compound, symmetry, theory, remark, formation energy referenced to the Cm phases of In4Te2SeS and Ga4Te2SeS [meV per atom]
InGa3Te2SeS, "Cm, No. 8", LDA, doubtful: it includes the strain energy of another functional's geometry, 31.73